Simulation summary

compound & system & functional & remark & result \\
\hline
amorphous InGaZnO4 with 6.9 OH per nm² & surface Ga atom (bonded to 3 O, and to C of the adsorbate; 1.1 Å below the adsorbate-free surface's top heavy atom) beside intact adsorbed CF2, coverage 0.86 per nm² & PBEsol ΔSCF on r²SCAN+rVV10 geometries & its lab check passed, but had no case like this; one small patch, and a learned potential made the glass; the surface is metastable, as it has a lower form; a bond of the surface opens & gallium 2p3/2 core-electron binding energy shift (ΔCEBE) from the same level in the substrate 0.41 eV \\
(0001) face of GaN with three quarters of its outermost gallium atoms bound to NH2 and the remainder to NH3 & surface Ga atom (bonded to 4 N; 1.9 Å below the surface's top heavy atom; one of 12 alike) & PBEsol ΔSCF on r²SCAN+rVV10 geometries & its lab check passed, but had no case like this; the slab has an unscreened polarization field; the slab's own field lowers the top's lines by roughly 0.2 eV against the substrate's & gallium 2p3/2 core-electron binding energy shift (ΔCEBE) from the same level in the substrate -0.07 eV \\
α-cristobalite SiO2(101) with 2.4 OSiMe3 and 2.4 OH per nm² & Ga atom (bonded to 3 C, and to O of the surface) of intact adsorbed GaMe3, coverage 0.61 per nm² & r²SCAN ΔSCF on r²SCAN+rVV10 geometries & not checked against measurements; one of several forms of this termination & Ga 2p3/2 core-level shift with respect to Ga bound to 3 C in gaseous Ga(CH3)3 -1.86 eV; initial-state part of the Ga 2p3/2 shift (relative to Ga bonded to 3 C in gaseous GaMe3) -0.89 eV; final-state (screening) part of the Ga 2p3/2 shift (relative to Ga bonded to 3 C in gaseous GaMe3) -0.97 eV \\